Calculated properties

| crystal | system | functional | calculated widest DOS gap near the Fermi level EF [eV] | calculated E_gap (HOMO-LUMO) [eV] | net spin magnetisation per cell [Bohr magnetons] | maximum site-projected spin moment [Bohr magnetons] | expt. |
|---|---|---|---|---|---|---|---|
| beta-trisilicon tetranitride | neutral nitrogen-site vacancy (site 2 of 2), 28-atom cell | PBE0 | 3.062 | 0.000 | 1 | 0.109 | undoped Si3N4 (amorphous): band gap = 5.0 eV (stoichiometric) |